Computed values

Formula, Case, Theory, Remark, Migration energy of the P–vacancy pair on Rh sites along [-101] [eV], Migration energy of the P–vacancy pair on Rh sites along [1-21] [eV], "E_m(P_i) along [-101], interstitial or interstitialcy [eV]", "E_m(P_i) along [1-21], interstitial or interstitialcy [eV]"
P diffusion along the coherent interface of Rh(111) with Ru(0001), "domain matching at 1:1 surface unit cells, 0° twist, Ru carrying strains of -0.6% and -0.6%", DFT-r2SCAN, this method missed its lab check; an idealized interface, 0.62, 0.62, 1.99, 1.99